First-principles data

When an O atom (bonded to 2 In, 1 Ga and 1 Zn; to 1 In, 1 Ga and 2 Zn without the defect; 2.80 Å from the defect) at interstitial H (charge +1; as a hydroxyl; nearest metals Zn at 2.4 Å, Zn at 2.5 Å, Zn at 2.6 Å, In at 2.7 Å and Zn at 2.9 Å) in InGaZnO4 with an amorphous structure is calculated with HSE06 on r2SCAN geometries (remark: such values missed their lab check; a learned potential made the glass; includes a lasting rearrangement of the glass), the C_Q(¹⁷O) is 3.07 MHz. When interstitial Si in zinc-blende GaP (F-43m) (charge +2, no free-carrier scattering, 1e20 defects/cm³) is calculated with PBEsol (partly with r2SCAN force constants) + T-matrix and Boltzmann transport (remark: the same calculation in r2SCAN missed its lab check on dopants that give free carriers; the defect's scattering is probably a little low; from a small supercell, whose images affect the defect strongly), the relative decrease in lattice thermal conductivity κL at 300 K is 49 % and the extra thermal resistivity at T = 300 K is 10 m K/kW. We ran rev-vdW-DF2 on cyclo[C(CH3)(NCH3)N(CH3)Si] adsorbed on Ru(10-11) (remark: a pose with a barely broken bond is lower; some starts fell apart, so it may be short-lived) and found that its adsorbate net charge from Bader charge analysis is 0.00 e, its adsorption-induced work function shift Δφ for a surface area of 0.93 nm² per adsorbate is -1.07 eV and its highest harmonic wavenumber of the adsorbate is 3009 cm-1. We ran HSE06 (relaxed in HSE06) + transition-state theory with r2SCAN prefactors on oxygen vacancy in amorphous In–Ga–O (In:Ga = 2:1) (180-atom sample no. 4) (remark: a learned potential made the glass; not checked against measurements) and found that its Ea of defect diffusion in charge state +2, 100–400 °C is 1.47 eV and its log10 of the pre-exponential factor of the diffusion coefficient in cm²/s, q = +2, from 100 to 400 °C is -0.9. We ran HSE06 on r2SCAN geometries on an H atom (neighbours Zn at 1.56 Å (which has 3 O), In at 1.99 Å (3 O), In at 2.36 Å (5 O); nearest O at 2.53 and 2.54 Å) at an O vacancy holding one H (charge -1; as H on metal; the missing O was bonded to 3 In and 1 Zn; nearest metals In at 1.8 Å, In at 2.0 Å, Zn at 2.1 Å, In at 3.2 Å and In at 3.4 Å) in a-In-Zn-O (cation ratio In:Zn = 2:1) (remark: such values missed their lab check, which had only other elements; a learned potential made the glass; it may ionize in a larger cell; metals trap two of the electrons, and in HSE06 such forms are almost never as stable as charge +1; includes a lasting rearrangement of the glass) and found that its electric quadrupole coupling constant C_Q of the ²H nucleus is 0.063 MHz and its EFG asymmetry parameter η is 0.61. When a vacuum-separated HfO2 (010) slab containing 6 cation planes and constructed from the non-centrosymmetric orthorhombic structure (space group Pca2_1) (polar axis c, 1×2 cell, bare) is calculated with HSE06 on r2SCAN+rVV10 geometries (remark: this method missed its lab check; the k-mesh can miss a band edge), the ionisation energy from the bulk band edge (mean of both faces) is 8.61 eV. We ran RPBE on r2SCAN geometries on the superlattice intrinsic stacking fault on (111) in CuAu (P4/mmm) (with a shift of 1/6[11-2], after sliding sideways from the ideal structure) (remark: the same calculation in r2SCAN missed its lab check) and found that its planar fault energy is 7.5 mJ/m². When the electron-attachment-induced cleavage of vapor-phase GeH2F2 into neutral GeH2F and the atomic fluorine anion is calculated with r2SCAN-D4//ωB97X-D3(BJ) (remark: not checked against measurements), the minimum energy thermochemically required for the reaction at 0 K is 2.16 eV. When interstitial Co in wurtzite GaN (P63mc) (charge +1, spin 1, about C3v symmetry, nucleus: Ga with 4 N at 1.94 to 1.96 Å, 3.81 Å from the atom with the most spin, mean of 3 alike) is calculated with DFT-HSE06 (remark: the isotropic part lacks core polarization), the gallium-69 contact hyperfine constant is -0.84 MHz and the dipolar hyperfine coupling T(⁶⁹Ga) (A∥ = A_iso + 2T) is -0.32 MHz. When the gas-phase dissociative electron attachment e⁻ + SiH2(NHtBu) → SiH2 + NHtBu⁻ is calculated with CCSD(T)//ωB97X-D3(BJ) (remark: not checked against measurements), the minimum energy thermochemically required for the reaction at 0 K is 2.39 eV. We ran PBEsol on r2SCAN+rVV10 geometries on an anatase TiO2 supercell of 12 formula units with 1 Ti replaced by Ca and 1 O vacancy (lowest arrangement found, stress-free, space group Cm, the ideal anatase cell's axes a ≤ b) (remark: not checked against measurements) and found that its mean Born effective charge Z*aa of O is -2.89 e, its average Z*bb(O) is -3.07 e and its mean Born effective charge Z*cc of O is -2.76 e. We ran DFT-r2SCAN on an excess Al atom in non-crystalline Ru50Ti50 (relaxed from the largest voids, mean over sites) (remark: not checked against measurements; a learned potential made the glass; other atoms move most in some hops; some hops don't start from their lowest state; the glass settled further at some sites) and found that its saddle-point solution energy of the lowest-barrier hop vs. bulk Al is 0.30 eV. We ran ωB97X-D3(BJ) on gaseous RhCl(CO)3⁺ (doublet, cation of: tricarbonylchlororhodium) and found that its zero-point energy is 0.706 eV, its lowest harmonic vibrational frequency is 27 cm-1 and its highest harmonic frequency is 2354 cm-1. When Sb in place of one Ir atom 2.2 Å below the stepped Ir(211) surface is calculated with r2SCAN+rVV10 on rescaled rev-vdW-DF2 geometries (remark: the same calculation in rev-vdW-DF2 missed its lab check on pure metals), the substitutional impurity formation energy (μ_Sb set by gaseous SbH3 minus 3/2 H2, μ_Ir by bulk solid Ir) is -0.49 eV and the E_segr from a like site at 4.6 Å depth to this site (negative if exothermic) is -0.43 eV. We ran a collision-limit estimate on ωB97M(2)//PBE0-D3(BJ) with Lindemann falloff on the gas-phase reaction Al(CH3)2Cl → Al(CH3)2 + Cl (remark: not checked against measurements) and found that its log10 of the upper limit to the rate constant in s⁻¹ at 300 °C in 100 Pa of N2 is -30.6. When gaseous CH3CHCHN(CH3)CH3 (10 Pa in 100 Pa of N2) is calculated with unimolecular rate theory on ωB97M(2)//PBE0-D3(BJ) (remark: the same calculation in ωB97M-V missed its lab check on main-group rates; faster routes may be missing), the upper bound on the total one-step unimolecular decomposition rate constant, as log10(k/s⁻¹), at 100 °C is -20.6, the upper bound on the total one-step unimolecular decomposition rate constant, as log10(k/s⁻¹), at 200 °C is -12.3, the upper bound on the total one-step unimolecular decomposition rate constant, as log10(k/s⁻¹), at 300 °C is -6.8, the upper bound on the total one-step unimolecular decomposition rate constant, as log10(k/s⁻¹), at 400 °C is -3.0 and the conservative (lower-bound) decomposition temperature, total one-step unimolecular rate of 0.01 s⁻¹ is 435 °C. When the reaction O-H* + ZrCl4 → O-ZrCl3* + HCl (first ligand exchange) on hydroxylated β-Ga2O3(010), with 5.8 terminal OH and 5.8 bridging OH per nm² (1.37 nm² cell) is calculated with r2SCAN+rVV10, the ZPE contribution to the adsorption energy of the precursor state before reaction is 0.03 eV. We ran HSE06 ΔSCF on an N atom (bonded to 4 Al at 1.90 to 1.92 Å; 3.3 Å into the Al0.25Ga0.75N from the interface at the N face (000-1) of Al0.25Ga0.75N) in a stack of SiO2/Al0.25Ga0.75N stack with interfaces on the polar Al0.25Ga0.75N faces (remark: atoms' shifts narrowly missed their lab check; one small model of the interface) and found that its N 1s BE shift (reference: mean peak position inside the Al0.25Ga0.75N) is 0.02 eV. We ran transition-state theory on optB88-vdW//r2SCAN+rVV10 on MoO2Cl2 adsorbed on a full inhibitor layer of methanethiol (bound by MeSH + OH* → CH3S* + H2O; 4.5 per nm²) on non-crystalline Al2O3 with 7.2 surface OH groups per square nanometer (1.11 nm² cell) (remark: not checked against measurements; one patch of a glass that a learned potential made; the slab has a lower form; with estimated vibrations) and found that its Arrhenius activation energy of molecular desorption at 400 °C is 1.01 eV, its log10(k_des/s⁻¹) for molecular desorption at 250 °C is 7.5, its log10(k_des/s⁻¹) for molecular desorption at 400 °C is 9.7 and its log10(k_des/s⁻¹) for molecular desorption at 550 °C is 11.1. When gaseous BH3 is calculated with PBE0-D3(BJ), the molecular dipole moment is 0.00 D, the HOMO eigenvalue is -9.92 eV, the calculated HOMO-LUMO energy gap is 7.94 eV, the ZPVE is 68.6 kJ mol⁻¹, the standard-state entropy at 298 K is 188 J/(mol K) and the harmonic wavenumber of the strongest infrared band is 2695 cm-1. We ran DFT-PBEsol on polar orthorhombic (Pca21) Hf0.5Zr0.5O2 with Ge on 3.12% of the cation sites and uncompensated vacancies on 1.56% of the O sites (stress-free, one quasi-random Zr16Hf15GeO63 cell) (remark: not checked against measurements) and found that its average clamped static dielectric constant is 25.7, its tr(ε∞)/3 is 5.39, its εaa(0) at fixed strain, a being the long axis is 24.5, its b-axis static k value at fixed strain is 26.6 and its clamped static relative permittivity along the polar axis c is 26.1. We ran r2SCAN on r2SCAN+rVV10 cells on La2Si2O7, amorphous phase (remark: a learned potential made the glass) and found that its static dielectric constant is 13.55 and its electronic dielectric constant is 3.24. When Rh(CH2CHCH2)2(CH2CCH2)* → Rh(CH2CHCH2)2* + CH2CCH2* on Si-terminated RhSi(011) (MnP-type, b < a < c) is calculated with harmonic transition-state theory on rev-vdW-DF2 (remark: this method missed its lab check on barriers), the log10(kf/s⁻¹) at 200 °C is 4.8, the log10(kf/s⁻¹) at 300 °C is 6.1, the log10(kf/s⁻¹) at 400 °C is 7.0 and the log10(k_rev/s⁻¹) at 300 °C, per site at unit coverages is 1.0. We ran PBE0-D3(BJ) on the gas-phase reaction Zn(acac)2(OMe2) → Zn(acac)2 + Me2O (acac: acetylacetonato) (remark: a ligand is only loosely held) and found that its d_reactant(Zn-O), leaving ligand is 2.519 Å, its Wiberg-Mayer bond order to the leaving group (total) is 0.05, its Bader charge of the leaving ligand in the reactant is 0.02 e and its ΔE_elec for dissociation into unrelaxed fragments is 35 kJ mol⁻¹. When HfBr4 adsorbed on TiN(111), with a full layer of O in the places of the next N, and H on one O in three (coverage 1.08 per nm², intact) is calculated with r2SCAN+rVV10 (remark: not checked against measurements; an idealized termination), the E_ads (negative for stable adsorption) is -1.38 eV. We ran BEEF-vdW on rev-vdW-DF2 geometries on an ordered monolayer of the alkene C14H28 (Ge-H* + R-CH=CH2 → Ge-CH2CH2R*, R = dodecyl) on dimerized Ge(100)-(2×1) with each dimer atom's dangling bond saturated by one H (3.13 molecules per nm², 1 per cell) (remark: this kind of calculation missed its lab check; such changes were mostly too negative) and found that its coating-induced vacuum level shift without band bending is -0.70 eV. We ran r2SCAN with HSE06 band edges on B-site Cr in zincblende boron monophosphide (No. 216) (remark: a further charge may be stable; this method missed its lab check) and found that its most positive stable charge state is 1 e and its lowest thermodynamically stable charge state is -1 e. When a shorted capacitor of tetragonal (P4mm) KNbO3 (001) between VN(001) electrodes (17 cation planes thick, ending in NbO2, rock-salt VN strained to fit the film, abrupt single-domain model, planes counted from the interface that the polarization points away from) is calculated with r2SCAN+rVV10 (remark: not checked against measurements), the out-of-plane polar displacement of cations relative to anions in cation layer 1 is 0.26 Å, the out-of-plane polar displacement of cations relative to anions in cation layer 2 is 0.15 Å, the out-of-plane polar displacement of cations relative to anions in cation layer 3 is 0.20 Å, the out-of-plane polar displacement of cations relative to anions in cation layer 4 is 0.12 Å, the out-of-plane polar displacement of cations relative to anions in cation layer 5 is 0.18 Å and the out-of-plane polar displacement of cations relative to anions in cation layer 6 is 0.11 Å. When the electron-induced dipolar dissociation of gaseous PH(OH) into H⁻ and P(OH)⁺ is calculated with B2GP-PLYP-D3(BJ)//ωB97X-D3(BJ) (remark: not checked against measurements), the minimum energy thermochemically required for the reaction at 0 K is 10.92 eV. When tricarbonyl(trimethylenemethane)ruthenium adsorbed on H-capped silicon (100)-(2×1) surface, one H on each atom of the dimers (1.18 nm² cell, gas at 10 Pa) is calculated with transition-state theory on r2SCAN+rVV10 (remark: not checked against measurements), the log10 of the equilibrium fractional coverage of the molecular (non-dissociated) precursor state at 250 °C, ignoring its reactions is -10.0. When a Ga atom (bonded to 3 C, and to N of the surface) of intact adsorbed GaMe3 on (0001) face of AlN with three quarters of its outermost aluminum atoms bound to NH2 and the remainder to NH3 (coverage 1.00 per nm²) is calculated with HSE06 ΔSCF on r2SCAN+rVV10 geometries (remark: its lab check passed, but had no case like this; the slab has an unscreened polarization field; the slab's own field lowers the top's lines by roughly 0.55 eV against the substrate's; its calibration, in a metal, may not carry over), the Ga 2p3/2 BE (vs. E_vac of the adsorbate-free surface, one-point calibration to experiment) is 1120.44 eV. We ran r2SCAN+rVV10 on the reaction O-H* + SiH2I2 → O-SiHI2* + H2 on non-crystalline SiO2 with 4.1 surface OH groups per square nanometer (1.45 nm² cell) (remark: one patch of a glass that a learned potential made; the slab has a lower form) and found that its transition-state Bader charge of the reacting Si atom is 2.64 e.